## SmTmO3 (Pnma)
PBEsol with Hubbard-I f levels results
calculated E_g in the Hubbard-I limit (zero or 4f-level-limited): 4.3 eV